With PET-OMat-S (machine-learned potential), we obtain for orthorhombic CsKMoOF$_{5}$ (Imm2) a highest Γ-point phonon frequency of the simulation cell of 846.4 cm-1.

Calculations on phenacite-type zinc orthogermanate with GGA-PBEsol yield a highest Γ-point phonon frequency of the simulation cell of 770.1 cm-1.

Calculations on tetragonal Na$_{2}$MoWIn$_{4}$F$_{12}$ (I4/mmm) with PET-OMat-S (machine-learned potential) yield a highest Γ-point phonon frequency of the simulation cell of 533.0 cm-1.

Calculations on Ag4Au4Ga2Sb (C2/m) with r²SCAN yield a highest Γ-point phonon frequency of the simulation cell of 159.2 cm-1.

Calculations on trigonal ScAl$_{2}$B$_{3}$N$_{6}$ (P31m) with MACE-MPA-0 (machine-learned potential) yield a highest Γ-point phonon frequency of the simulation cell of 1003 cm-1.

With MACE-MPA-0 (machine-learned potential), we obtain for trigonal SrCa$_{2}$Nb$_{3}$O$_{9}$ (P$\bar{3}$m1) a highest Γ-point phonon frequency of the simulation cell of 659.0 cm-1.

Calculations on PbSn3Te3Se (Amm2) with GGA-PBEsol yield a highest Γ-point phonon frequency of the simulation cell of 127.5 cm-1.

With GGA-PBEsol, we obtain for BaSrCd2Cr4O16 (P-4m2) a highest Γ-point phonon frequency of the simulation cell of 970.5 cm-1.

Calculations on orthorhombic CoCuAgAl$_{2}$ (Cmcm) with SevenNet-0 (machine-learned potential) yield a highest Γ-point phonon frequency of the simulation cell of 304.1 cm-1.

Calculations on tetragonal CsRbCuAuCl$_{6}$ (I$\bar{4}$m2) with MACE-MPA-0 (machine-learned potential) yield a highest Γ-point phonon frequency of the simulation cell of 375.1 cm-1.

With r²SCAN, we obtain for orthorhombic AlGaSiO$_{5}$ (Cmc2$_{1}$) a highest Γ-point phonon frequency of the simulation cell of 961.2 cm-1 and a mixing enthalpy with respect to Cmcm Al$_{2}$SiO$_{5}$ and Cmcm Ga$_{2}$SiO$_{5}$ of 4.004 meV atom⁻¹.

Calculations on monoclinic Sn$_{4}$Se$_{4}$S (Cm) with MACE-MPA-0 (machine-learned potential) yield a highest Γ-point phonon frequency of the simulation cell of 181.5 cm-1 and a mixing enthalpy with respect to I4/m Sn$_{4}$S$_{5}$ and I4/m Sn$_{4}$Se$_{5}$ of 0.982 meV atom⁻¹.

Calculations on orthorhombic Pb$_{6}$Te$_{3}$SeS$_{2}$ (Pmmm) with DFT-LDA yield a highest Γ-point phonon frequency of the simulation cell of 202.4 cm-1.

Calculations on orthorhombic Ba$_{2}$SrTi$_{2}$O$_{7}$ (Cmmm) with SevenNet-0 (machine-learned potential) yield a highest Γ-point phonon frequency of the simulation cell of 713.7 cm-1 and a mixing enthalpy with respect to I4/mmm Sr$_{3}$Ti$_{2}$O$_{7}$ and I4/mmm Ba$_{3}$Ti$_{2}$O$_{7}$ of 9.204 meV atom⁻¹.

With HSE, we obtain for monoclinic NaAg$_{2}$Tl$_{3}$S$_{6}$ (C2/m) a highest Γ-point phonon frequency of the simulation cell of 263.6 cm-1.

With PET-OMAD-S (machine-learned potential), we obtain for trigonal Ti$_{12}$Al$_{2}$SnPb (P3m1) a highest Γ-point phonon frequency of the simulation cell of 313.7 cm-1 and a mixing enthalpy with respect to P$\bar{3}$m1 Ti$_{6}$AlSn and P$\bar{3}$m1 Ti$_{6}$AlPb of 0.524 meV atom⁻¹.

Calculations on monoclinic Mg$_{3}$ZnS$_{2}$Se$_{2}$ (Pm) with GGA-PBEsol yield a highest Γ-point phonon frequency of the simulation cell of 346.9 cm-1 and a mixing enthalpy with respect to Pmn21 Zn$_{2}$SSe and Pmn21 Mg$_{2}$SSe of 17.07 meV atom⁻¹.

Calculations on trigonal K$_{5}$NaP$_{2}$ (P3m1) with SevenNet-0 (machine-learned potential) yield a highest Γ-point phonon frequency of the simulation cell of 170.5 cm-1.

Calculations on tetragonal Ba$_{2}$UMnS$_{4}$O$_{2}$ (I4/mmm) with r²SCAN (remark: doubtful) yield a highest Γ-point phonon frequency of the simulation cell of 738.4 cm-1.

Calculations on cubic RbKNaCuF$_{6}$ (F$\bar{4}$3m) with LDA+U yield a highest Γ-point phonon frequency of the simulation cell of 542.4 cm-1 and a maximum site-projected spin moment of 1.115 μB.

With r²SCAN, we obtain for cubic Cm$_{3}$CdO$_{4}$ (Pm$\bar{3}$m) (remark: not the ground state) a highest Γ-point phonon frequency of the simulation cell of 323.2 cm-1, a maximum site-projected spin moment of 6.589 μB and a formation energy with respect to the Fm$\bar{3}$m phases of curium monoxide and CdO of -7.095 meV atom⁻¹.

Calculations on monoclinic ScAl$_{3}$Se$_{4}$Te$_{2}$ (C2) with HSE yield a highest Γ-point phonon frequency of the simulation cell of 348.1 cm-1.

Calculations on PbGeSn2Se3Te (Amm2) with rVV10 yield a highest Γ-point phonon frequency of the simulation cell of 189.8 cm-1.

Calculations on tetragonal CuAg$_{2}$InTiSe$_{4}$ (P$\bar{4}$2m) with MACE-MPA-0 (machine-learned potential) yield a highest Γ-point phonon frequency of the simulation cell of 277.9 cm-1.

Calculations on cubic Mo$_{4}$Cr$_{3}$WMn$_{4}$Al$_{4}$ (P$\bar{4}$3m) with GGA-PBEsol yield a highest Γ-point phonon frequency of the simulation cell of 374.8 cm-1, a ν$_{VRH}$ of 0.310, a polycrystalline longitudinal sound velocity of 6.456 km/s, a polycrystalline transverse sound velocity of 3.385 km/s and a θ$_{D}$ from elastic constants of 477.9 K.

With PET-OMat-S (machine-learned potential), we obtain for orthorhombic Ni$_{4}$Cu$_{4}$AlIn$_{5}$ (Amm2) a highest Γ-point phonon frequency of the simulation cell of 238.2 cm-1 and a mixing enthalpy with respect to I4mm Ni$_{2}$Cu$_{2}$Al$_{3}$ and I4mm Ni$_{2}$Cu$_{2}$In$_{3}$ of 23.52 meV atom⁻¹.

Calculations on N-phase sodium metaniobate with r²SCAN yield a highest Γ-point phonon frequency of the simulation cell of 916.2 cm-1.

Calculations on Li4ZrTiO6 (C2) with rigid-ion Morse (force field) yield a highest Γ-point phonon frequency of the simulation cell of 841.6 cm-1 and a mixing enthalpy with respect to C2/c Li$_{2}$TiO$_{3}$ and C2/c Li$_{2}$ZrO$_{3}$ of -0.996 meV atom⁻¹.

With GGA-PBEsol, we obtain for La3LuAl4O12 (Im-3m) a highest Γ-point phonon frequency of the simulation cell of 764.6 cm-1.

Calculations on NiPO4 (I41md) with GGA-PBEsol yield a highest Γ-point phonon frequency of the simulation cell of 868.0 cm-1 and a maximum site-projected spin moment of 0.810 μB.

Calculations on monoclinic Ge$_{5}$Se$_{3}$S$_{3}$ (Cm) with PET-OMat-S (machine-learned potential) yield a highest Γ-point phonon frequency of the simulation cell of 271.1 cm-1 and a mixing enthalpy with respect to C2/m Ge$_{5}$Se$_{6}$ and C2/m Ge$_{5}$S$_{6}$ of 0.097 meV atom⁻¹.

Calculations on HgSb2SeSCl2 (Cm) with PET-OMat-S (machine-learned potential) (remark: doubtful: it relaxed to a cell whose proportions differ from the given one's by over 8%) yield a highest Γ-point phonon frequency of the simulation cell of 298.5 cm-1.